Simulation summary

compound, symmetry, theory, bulk modulus [GPa]
cubic Mn4WNb, "F-43m, No. 216", r²SCAN, 116
YPt5Al2, I4/mmm, r²SCAN, 190